First-principles data

rVV10 run on molybdenum ditelluride [P63mc, no. 186] finished: energy difference ΔE with respect to the trigonal prismatic 2H phase = 7.43 meV atom⁻¹
r2SCAN+D3(BJ) run on 3R-WSe2 [R3m] finished: energy difference ΔE with respect to the trigonal prismatic 2H phase = 1.88 meV atom⁻¹